Task: estimate the HSE06 result for an O vacancy near the amorphous SiO$_{2}$/β-Ga$_{2}$O$_{3}$($\bar{2}$01) interface (distance to interface 2 = 5.8 Å, in a-SiO$_{2}$, Si coordination number 2) (remark: one site in one model; a metastable level; not converged with the cell's size; this method missed its lab check).
Answer: transition level above valence band of β-Ga2O3 (+2/+1) 3.54 eV, transition level below conduction band of β-Ga2O3 (+2/+1) 0.65 eV, transition level above valence band of amorphous SiO2 (+2/+1) 4.07 eV, transition level below conduction band of amorphous SiO2 (+2/+1) 3.40 eV, transition level above valence band of β-Ga2O3 (+1/0) 1.80 eV and transition level below conduction band of β-Ga2O3 (+1/0) 2.39 eV

Task: estimate the HSE06 result for interstitial O near the interface of amorphous Al2O3 on β-Ga2O3(-201) (0.7 Å into the β-Ga2O3 from interface 1, bonded to 1 Al + 1 Ga + 1 O at charge +1, bonded to 3 Al at charge -2) (remark: one site in one model; a metastable level; the defect moves or rebonds away from this site; its depth differs with its charge; this method missed its lab check).
Answer: transition level above valence band of β-Ga2O3 (0/-1) 3.31 eV, transition level below conduction band of β-Ga2O3 (0/-1) 0.88 eV, transition level above valence band of amorphous Al2O3 (0/-1) 2.63 eV, transition level below conduction band of amorphous Al2O3 (0/-1) 2.81 eV, transition level above valence band of β-Ga2O3 (-1/-2) 2.85 eV and transition level below conduction band of β-Ga2O3 (-1/-2) 1.34 eV